Compound  Space group  System  Theory  Remark  Result  experimental value
Ta₃WS₆  R3, #146  -  MN15-L  -  average DOS within approximately ±0.2 eV of the Fermi level 0.504 states/eV per atom  -
GdAgIn  P6̄2m, #189  cell parameters taken from GdCuIn  DFT-PBEsol  -  mean distance to the closest neighbouring atom 2.828 angstrom; average nearest-neighbor distance at the 9-coordinate Ag site 2.888 angstrom  -
ZrNiAgSi₂  I4̄m2, #119  -  hybrid DFT (HSE06)  without LO-TO splitting  highest optical phonon frequency at Γ 533 cm-1  -
TlSe-type thallium monosulfide  -  -  DFT-PBEsol  doubtful: the gap is so narrow that the bands may be inverted  average electron effective mass 0.27 m₀  electron mass 0.07 m_e (tetragonal)